First-principles data

compound  symmetry  theory  result
BaLa5S8  I-4  HSE06  N(E) within ~0.4 eV of EF 0.497 states/eV per atom
MoTe₂  P6̄m2  rVV10  harmonic average of the effective mass of holes over crystal directions 1.757 m0